Task: estimate the r2SCAN+rVV10 result for La$_2$SI$_2$ [R$\bar{3}$m, #166].
Answer: D(E$_F$) 0.28 per eV per atom

Q: What does DFT (r2SCAN) give for yttrium chromate(VI) [Fddd, #70]?
A: The average QTAIM atomic volume of Y is 12.2 Å^3, the average QTAIM atomic volume of Cr is 7.0 Å^3 and the average QTAIM atomic volume of O is 15.8 Å^3.

Q: What does DFT (r2SCAN) give for Ba$_2$CuZn$_7$ [P$\bar{4}$m2, #115]?
A: The imaginary part of the interband dielectric function at 3 eV is 6.7 and the imaginary part of the interband dielectric function at 5 eV is 4.1.

Q: What does DFT (r2SCAN) give for Mn2FeCo [F-43m]?
A: The average Bader charge of Mn is 0.26 e, the average Bader charge of Fe is -0.05 e and the average Bader charge of Co is -0.47 e.